Simulation summary

According to HSE06, a Co interstitial in monoclinic hafnium(IV) oxide (charge +3, spin 1, about Ci symmetry, nucleus: Hf with 7 O at 2.02 to 2.22 Å and 1 Co at 2.59 Å, 2.59 Å from the atom with the most spin, mean of 2 alike) (remark: hardly checked against measurements for such a metal; the isotropic part lacks core polarization) has an isotropic hyperfine coupling constant of ¹⁷⁷Hf of -1.39 MHz and a dipolar ¹⁷⁷Hf hyperfine coupling constant T (A∥ = a_iso + 2T) of 0.32 MHz.